According to harmonic transition-state theory on RPBE//rev-vdW-DF2, the decomposition of adsorbed Rh(acac)3 to adsorbed Rh(acac)2 and adsorbed acetylacetonate on the rhodium (111) surface precovered with 7.6 hydrogen atoms per square nanometer (1.57 nm² cell, acac: acetylacetonate) (remark: no saddle, and the path may rise further; may be too fast, as any rise to the separated fragments isn't counted; the reactant is unbound in this method, so this means little) has a log10(k1/s⁻¹), forward step, T = 200 °C of 1.0, a log10(k1/s⁻¹), forward step, T = 300 °C of 3.2 and a log10(k1/s⁻¹), forward step, T = 400 °C of 4.7.
At the harmonic transition-state theory on rev-vdW-DF2 level, the reaction CH3C(CH3)CH3* → CH3C(CH2)CH3* + H* on Ru(10-11) (remark: this method missed its lab check on barriers) shows a log10(k1/s⁻¹), forward step, T = 200 °C of 13.0, a log10(k1/s⁻¹), forward step, T = 300 °C of 13.1, a log10(k1/s⁻¹), forward step, T = 400 °C of 13.1 and a common logarithm of the rate constant of the back reaction in s⁻¹ per site, at 300 °C and unit coverages of 4.6.
At the harmonic transition-state theory on rev-vdW-DF2 level, the reaction Al(CH3CH(CH3)O)(N(CH3)2)2* → Al(N(CH3)2)2* + CH3CH(CH3)O* on Al-terminated γ-TiAl(110) (remark: this method missed its lab check on barriers) shows a log10(k1/s⁻¹), forward step, T = 200 °C of 6.0, a log10(k1/s⁻¹), forward step, T = 300 °C of 7.4, a log10(k1/s⁻¹), forward step, T = 400 °C of 8.3, a common logarithm of the rate constant of the back reaction in s⁻¹ per site, at 300 °C and unit coverages of 6.2 and a base-10 logarithm of the reactive sticking coefficient at 300 °C of 0.0.
At the harmonic transition-state theory on rev-vdW-DF2 level, the reaction iPr-amd* + O* → CH3CH(CH3)NC(CH3)NC(CH3)CH3* + OH* on Cu(111) (iPr-amd: N,N'-diisopropylacetamidinate) (remark: this method missed its lab check on barriers) shows a log10 of the site-normalized forward rate constant in s⁻¹ at unit coverages, 200 °C of 4.9, a log10 of the site-normalized forward rate constant in s⁻¹ at unit coverages, 300 °C of 6.3, a log10 of the site-normalized forward rate constant in s⁻¹ at unit coverages, 400 °C of 7.3 and a common logarithm of the rate constant of the back reaction in s⁻¹ per site, at 300 °C and unit coverages of 6.6.
At the harmonic transition-state theory on rev-vdW-DF2 level, the reaction Mo(PhEt)* + O* → Mo(cyclo[C(CHCH3)CHCHCHCHCH])* + OH* on Mo(110) (PhEt: ethylbenzene) (remark: this method missed its lab check on barriers) shows a log10 of the site-normalized forward rate constant in s⁻¹ at unit coverages, 200 °C of 1.1, a log10 of the site-normalized forward rate constant in s⁻¹ at unit coverages, 300 °C of 3.2, a log10 of the site-normalized forward rate constant in s⁻¹ at unit coverages, 400 °C of 4.6 and a common logarithm of the rate constant of the back reaction in s⁻¹ per site, at 300 °C and unit coverages of 8.5.
At the harmonic transition-state theory on r2SCAN+rVV10//rev-vdW-DF2 level, *MoO2(NH)Cl2 → *MoO2Cl2 + *NH on β-Mo2N(001) (Mo/N-terminated) (remark: the same calculation in rev-vdW-DF2 missed its lab check on barriers) shows a log10(k1/s⁻¹), forward step, T = 200 °C of -1.8, a log10(k1/s⁻¹), forward step, T = 300 °C of 0.8, a log10(k1/s⁻¹), forward step, T = 400 °C of 2.6 and a common logarithm of the rate constant of the back reaction in s⁻¹ per site, at 300 °C and unit coverages of -11.1.
According to harmonic transition-state theory on rev-vdW-DF2, the reaction W(CH3)6* + H* → W(CH3)5* + CH4* on Si-terminated tetragonal WSi2(112) (remark: this method missed its lab check on barriers) has a log10 of the site-normalized forward rate constant in s⁻¹ at unit coverages, 200 °C of 2.2, a log10 of the site-normalized forward rate constant in s⁻¹ at unit coverages, 300 °C of 3.9, a log10 of the site-normalized forward rate constant in s⁻¹ at unit coverages, 400 °C of 5.1 and a common logarithm of the rate constant of the back reaction in s⁻¹ per site, at 300 °C and unit coverages of -6.8.
At the harmonic transition-state theory on optB88-vdW//rev-vdW-DF2 level, CH3CH* + O* -> CH2CH* + OH* on Ir (111) (remark: the same calculation in rev-vdW-DF2 missed its lab check on barriers) shows a log10 of the site-normalized forward rate constant in s⁻¹ at unit coverages, 200 °C of 2.7, a log10 of the site-normalized forward rate constant in s⁻¹ at unit coverages, 300 °C of 4.5, a log10 of the site-normalized forward rate constant in s⁻¹ at unit coverages, 400 °C of 5.8 and a common logarithm of the rate constant of the back reaction in s⁻¹ per site, at 300 °C and unit coverages of 4.8.
At the harmonic transition-state theory on RPBE//rev-vdW-DF2 level, the reaction Mo((CH3)3CN)(N(CH3)2)* → Mo(N(CH3)2)* + (CH3)3CN* on Si-terminated Mo5Si3(110) (remark: a ligand is bound by another atom than usual; no saddle was found on the path) shows a log10(k1/s⁻¹), forward step, T = 200 °C of 13.0, a log10(k1/s⁻¹), forward step, T = 300 °C of 13.1 and a log10(k1/s⁻¹), forward step, T = 400 °C of 13.1.
At the harmonic transition-state theory on optB88-vdW//rev-vdW-DF2 level, SiH3OCH(CH2N(CH3)2)(CH3)_ad → dmap_ad + SiH3_ad at the (100) surface of Ni2Si (δ phase, Ni-terminated, b < a < c) (dmap: 1-dimethylamino-2-propoxide) (remark: the same calculation in rev-vdW-DF2 missed its lab check on barriers; it probably has a faster way to split) shows a log10(k1/s⁻¹), forward step, T = 200 °C of -4.0, a log10(k1/s⁻¹), forward step, T = 300 °C of -1.1, a log10(k1/s⁻¹), forward step, T = 400 °C of 0.9, a common logarithm of the rate constant of the back reaction in s⁻¹ per site, at 300 °C and unit coverages of 0.3 and a base-10 logarithm of the reactive sticking coefficient at 300 °C of 0.0.
At the harmonic transition-state theory on optB88-vdW//rev-vdW-DF2 level, the dissociation step *Co(CO)3(NO) → *Co(CO)2(NO) + *CO on the (0001) facet of Co (remark: the same calculation in rev-vdW-DF2 missed its lab check on barriers; a ligand is bound by another atom than usual; it probably has a faster way to split; no saddle, as the path falls straight to the products) shows a log10(k1/s⁻¹), forward step, T = 200 °C of 10.4, a log10(k1/s⁻¹), forward step, T = 300 °C of 10.7 and a log10(k1/s⁻¹), forward step, T = 400 °C of 10.9.
According to harmonic transition-state theory on rev-vdW-DF2, the reaction MoO2Cl2* + SiCl3* → MoO2Cl* + SiCl4* on Si-terminated tetragonal MoSi2(112) (remark: this method missed its lab check on barriers; further bonds break past the saddle) has a log10 of the site-normalized forward rate constant in s⁻¹ at unit coverages, 200 °C of -4.4, a log10 of the site-normalized forward rate constant in s⁻¹ at unit coverages, 300 °C of -1.5 and a log10 of the site-normalized forward rate constant in s⁻¹ at unit coverages, 400 °C of 0.5.
At the harmonic transition-state theory on r2SCAN+rVV10//rev-vdW-DF2 level, the reaction C2H2* → CHC* + H* on Al-terminated θ-CuAl2(001) (remark: the same calculation in rev-vdW-DF2 missed its lab check on barriers) shows a log10(k1/s⁻¹), forward step, T = 200 °C of -3.2, a log10(k1/s⁻¹), forward step, T = 300 °C of -0.2, a log10(k1/s⁻¹), forward step, T = 400 °C of 1.9 and a base-10 logarithm of the reactive sticking coefficient at 300 °C of 0.0.
According to harmonic transition-state theory on optB88-vdW//rev-vdW-DF2, the reaction CH2CH* → CH2C* + H* on Si-terminated NiSi2(111) (remark: the same calculation in rev-vdW-DF2 missed its lab check on barriers) has a log10(k1/s⁻¹), forward step, T = 200 °C of -3.1, a log10(k1/s⁻¹), forward step, T = 300 °C of -0.4, a log10(k1/s⁻¹), forward step, T = 400 °C of 1.4 and a common logarithm of the rate constant of the back reaction in s⁻¹ per site, at 300 °C and unit coverages of 5.0.
According to harmonic transition-state theory on RPBE//rev-vdW-DF2, the reaction SiH4* + Cl* → SiH3* + HCl* on Si-terminated C54-TiSi2(111) precovered with 10.3 Cl per nm² (surface cell area 1.36 nm²) (remark: the surface itself rearranges; the layer rearranges into a lower form than its reference; the layer has a lower arrangement that the search missed; the layer rearranges into a higher form than its reference, and a lower one may exist; may include a further rebuilding of the surface; a lower path may have been missed; only an estimate, as no saddle converged) has a log10 of the site-normalized forward rate constant in s⁻¹ at unit coverages, 200 °C of -17.5, a log10 of the site-normalized forward rate constant in s⁻¹ at unit coverages, 300 °C of -12.7 and a log10 of the site-normalized forward rate constant in s⁻¹ at unit coverages, 400 °C of -9.3.
According to harmonic transition-state theory on RPBE//rev-vdW-DF2, C2H5(a) → CH3(a) + CH2(a) at the Al-terminated RuAl(100) surface has a log10(k1/s⁻¹), forward step, T = 200 °C of -10.9, a log10(k1/s⁻¹), forward step, T = 300 °C of -6.7, a log10(k1/s⁻¹), forward step, T = 400 °C of -3.6 and a common logarithm of the rate constant of the back reaction in s⁻¹ per site, at 300 °C and unit coverages of -4.4.
At the harmonic transition-state theory on RPBE//rev-vdW-DF2 level, the reaction Ta(N(CH3)2)3(NH2)* → Ta(N(CH3)2)3(NH)* + H* on N-terminated ε-TaN(10-11) shows a log10(k1/s⁻¹), forward step, T = 200 °C of 5.9, a log10(k1/s⁻¹), forward step, T = 300 °C of 7.2, a log10(k1/s⁻¹), forward step, T = 400 °C of 8.1 and a common logarithm of the rate constant of the back reaction in s⁻¹ per site, at 300 °C and unit coverages of -7.2.
At the harmonic transition-state theory on RPBE//rev-vdW-DF2 level, the reaction Pt(MeCp)(CH3)3* → Pt(MeCp)(CH2)(CH3)2* + H* on Si-terminated PtSi(011) (axes b < a < c) shows a log10(k1/s⁻¹), forward step, T = 200 °C of -3.6, a log10(k1/s⁻¹), forward step, T = 300 °C of -0.8, a log10(k1/s⁻¹), forward step, T = 400 °C of 1.2, a common logarithm of the rate constant of the back reaction in s⁻¹ per site, at 300 °C and unit coverages of -7.5 and a base-10 logarithm of the reactive sticking coefficient at 300 °C of -20.1.
At the harmonic transition-state theory on RPBE//rev-vdW-DF2 level, the reaction HMe-amd* → Me-amd* + H* on Al/Rh-terminated RhAl(110) (HMe-amd: N,N'-dimethylacetamidine, Me-amd: N,N'-dimethylacetamidinate) (remark: the reactant is unbound in this method, so this means little) shows a log10(k1/s⁻¹), forward step, T = 200 °C of 13.0, a log10(k1/s⁻¹), forward step, T = 300 °C of 13.1 and a log10(k1/s⁻¹), forward step, T = 400 °C of 13.1.
According to harmonic transition-state theory on RPBE//rev-vdW-DF2, the reaction AlCpCl* → AlCl* + (Cp)* on Al/Sc-terminated Al3Sc(111) has a log10(k1/s⁻¹), forward step, T = 200 °C of 8.8, a log10(k1/s⁻¹), forward step, T = 300 °C of 9.4, a log10(k1/s⁻¹), forward step, T = 400 °C of 9.8 and a common logarithm of the rate constant of the back reaction in s⁻¹ per site, at 300 °C and unit coverages of 3.6.